Simulation summary

According to r²SCAN, a neutral Tl-on-Pt antisite in PtTl2 in I4/mcm (24-atom cell, Tl-rich) has a defect formation enthalpy ΔH_f of 1.1 eV.
According to r²SCAN, a neutral N interstitial (N_{i}) in tantalum niobium nitride (TaNb2N3) in P-6m2, no. 187 (24-atom simulation cell, with respect to the elemental phases) (remark: doubtful: it includes the strain energy of another functional's geometry) has a defect formation enthalpy ΔH_f of 5.6 eV.
According to TPSS, a neutral Al-on-Sc antisite in Y2ScAlN4 in R-3m (32-atom cell, from the pure elements) (remark: doubtful: it includes the strain energy of another functional's geometry) has a defect formation enthalpy ΔH_f of 2.2 eV.
At the rev-vdW-DF2 level, a neutral interstitial Cu atom (Cu_{i}) in hafnium platinum selenide (HfPtSe4) in P-3m1, no. 164 (24-atom simulation cell, with respect to the elemental phases) shows a defect formation enthalpy ΔH_f of 0.5 eV.
According to PET-OMAD-S+D3(BJ) (machine-learned potential), a neutral As-on-Ga antisite (As_{Ga}) (site 1 of 3) in In3Ga3P5As in P3m1, no. 156 (36-atom simulation cell, with respect to the elemental phases) has a defect formation enthalpy ΔH_f of 2.0 eV.
According to MACE-MPA-0+D3(BJ) (machine-learned potential), a neutral B-on-As antisite (B_{As}) in wurtzite BAs (in the arsenic-rich limit, using a cell of 36 atoms) has a defect formation enthalpy ΔH_f of 1.9 eV.
According to MACE-MPA-0 (machine-learned potential), a neutral Ti-on-Nb antisite (Ti_{Nb}) in niobium titanium sulfide (NbTiS4) in P-6m2, no. 187 (24-atom simulation cell, with respect to the elemental phases) (remark: doubtful: it includes the strain energy of another functional's geometry) has a defect formation enthalpy ΔH_f of -0.3 eV.
According to LDA, a neutral vacant Zn site (Va_{Zn}) in ordered Cd0.5Zn0.5S in P3m1, no. 156 (36-atom simulation cell, with respect to the elemental phases) (remark: doubtful: it includes the strain energy of another functional's geometry) has a defect formation enthalpy ΔH_f of 4.1 eV.
According to PW91, a neutral vacant Mg site (Va_{Mg}) (site 1 of 3) in ordered Mg0.5Zn0.5O in P3m1, no. 156 (36-atom simulation cell, with respect to the elemental phases) (remark: doubtful: it includes the strain energy of another functional's geometry) has a defect formation enthalpy ΔH_f of 8.8 eV.
According to PET-MAD-S 1.6 (machine-learned potential), a neutral vacant Se site (Va_{Se}) in TlBiSeTe in R3m, no. 160 (28-atom simulation cell, with respect to the elemental phases) has a defect formation enthalpy ΔH_f of 2.2 eV.
At the GGA-PBE level, a neutral vacant Hf site (Va_{Hf}) in hafnium platinum silicide (HfPtSi) in Pnma, no. 62 (24-atom simulation cell, with respect to the elemental phases) shows a defect formation enthalpy ΔH_f of 3.4 eV.
According to r²SCAN+D3(BJ)-ATM, a neutral vacant Ge site (Va_{Ge}) in ordered Sn0.5Ge0.5O2 in Cmmm, no. 65 (24-atom simulation cell, with respect to the elemental phases) has a defect formation enthalpy ΔH_f of 12.5 eV.
According to WC, a neutral vacant Ga site (Va_{Ga}) (site 3 of 3) in Ga5BAs6 in Pmm2, no. 25 (24-atom simulation cell, with respect to the elemental phases) (remark: doubtful: it includes the strain energy of another functional's geometry) has a defect formation enthalpy ΔH_f of 2.6 eV.
At the GGA-PBEsol level, a neutral vacant Pd site (Va_{Pd}) (site 1 of 3) in vysotskite (PdS) (in the palladium-rich limit, using a cell of 32 atoms) (remark: doubtful: it includes the strain energy of another functional's geometry) shows a defect formation enthalpy ΔH_f of 2.5 eV.
According to GGA-PBE, a neutral O vacancy (next to 1 Ti) in Pb2ZrTiO6 in P4mm (30-atom cell, from the pure elements) (remark: doubtful: it includes the strain energy of another functional's geometry) has a defect formation enthalpy ΔH_f of 4.9 eV.
At the r²SCAN level, a neutral vacant Mg site (Va_{Mg}) in RbMgBO3 in P63/mmc, no. 194 (36-atom simulation cell, with respect to the elemental phases) shows a defect formation enthalpy ΔH_f of 5.8 eV.
At the MACE-MPA-0 (machine-learned potential) level, a neutral vacant Hf site (Va_{Hf}) (site 2 of 3) in hafnium tungsten aluminum carbide (Hf3WAl2C2) in P3m1, no. 156 (32-atom simulation cell, with respect to the elemental phases) shows a defect formation enthalpy ΔH_f of 4.5 eV.
According to MACE-MPA-0 (machine-learned potential), a neutral Cd vacancy (next to 4 Se) in Zn2Cd2Se3Te in P3m1 (32-atom cell, from the pure elements) has a defect formation enthalpy ΔH_f of 2.2 eV.
According to vdW-DF-cx, a neutral Cd-on-Zn antisite (Cd_{Zn}) in cadmium zinc sulfide (Cd2ZnS3) in Imm2, no. 44 (30-atom simulation cell, with respect to the elemental phases) (remark: doubtful: it includes the strain energy of another functional's geometry) has a defect formation enthalpy ΔH_f of 0.3 eV.
At the GGA-PBEsol level, a neutral F interstitial in InVC2 in R3m (28-atom cell, from the pure elements) shows a defect formation enthalpy ΔH_f of -0.6 eV.
According to r²SCAN, a neutral Se-on-Sn antisite (Se_{Sn}) (next to 5 S and 1 Se) in ordered ZrSnS2.5Se1.5 in Cm, no. 8 (24-atom simulation cell, with respect to the elemental phases) has a defect formation enthalpy ΔH_f of 2.2 eV.
According to PBE+D3(BJ), a neutral Te vacancy (site 1 of 2) in In4Te2SeS in P3m1 (32-atom cell, from the pure elements) has a defect formation enthalpy ΔH_f of 1.8 eV.
At the r²SCAN level, a neutral O interstitial (O_{i}) in cuprite Cu2O (in the copper-rich limit, using a cell of 24 atoms) (remark: doubtful: it includes the strain energy of another functional's geometry) shows a defect formation enthalpy ΔH_f of 1.3 eV.
According to GGA-PBE, a neutral vacant Li site (Va_{Li}) in lithium silver oxide (LiAg3O2) in Ibam, no. 72 (24-atom simulation cell, with respect to the elemental phases) has a defect formation enthalpy ΔH_f of 3.4 eV.
At the GGA-PBE level, a neutral vacant Zn site (Va_{Zn}) in cubic spinel ZnIn2O4 (28-atom simulation cell, with respect to the elemental phases) shows a defect formation enthalpy ΔH_f of 6.1 eV.
According to RPBE, a neutral vacant As site (Va_{As}) in lithium manganese arsenide (LiMnAs) in P4/nmm, no. 129 (24-atom simulation cell, with respect to the elemental phases) (remark: not the ground state; doubtful: it includes the strain energy of another functional's geometry) has a defect formation enthalpy ΔH_f of 2.4 eV.
According to r²SCAN, a neutral Co-on-Fe antisite (Co_{Fe}) (site 4 of 4) in MnFe6Co intermetallic in Amm2, no. 38 (32-atom simulation cell, with respect to the elemental phases) (remark: doubtful: it includes the strain energy of another functional's geometry) has a defect formation enthalpy ΔH_f of -0.5 eV.
At the GGA-PBEsol level, a neutral In-on-Al antisite (In_{Al}) (site 2 of 2) in scandium indium aluminum oxide (ScInAl2O6) in R3, no. 146 (40-atom simulation cell, with respect to the elemental phases) (remark: doubtful) shows a defect formation enthalpy ΔH_f of 4.7 eV.
According to GGA-PBE, a neutral Cu-on-Ni antisite (Cu_{Ni}) in NiCu2Al3 intermetallic in P2/m, no. 10 (24-atom simulation cell, with respect to the elemental phases) has a defect formation enthalpy ΔH_f of 1.2 eV.
At the GGA-PBE level, a neutral Sn-on-Cd antisite (Sn_{Cd}) in cadmium tin oxide (Cd2Sn3O8) in C2/m, no. 12 (26-atom simulation cell, with respect to the elemental phases) shows a defect formation enthalpy ΔH_f of 0.3 eV.
At the vdW-DF-cx level, a neutral O vacancy (site 2 of 6) in Ga3AlO6 in Cm (30-atom cell, from the pure elements) (remark: doubtful: it includes the strain energy of another functional's geometry) shows a defect formation enthalpy ΔH_f of 4.2 eV.
At the PET-MAD-S 1.6 (machine-learned potential) level, a neutral Pt-on-W antisite (Pt_{W}) in WPtS3Te in P3m1, no. 156 (24-atom simulation cell, with respect to the elemental phases) (remark: doubtful: it includes the strain energy of another functional's geometry) shows a defect formation enthalpy ΔH_f of 2.2 eV.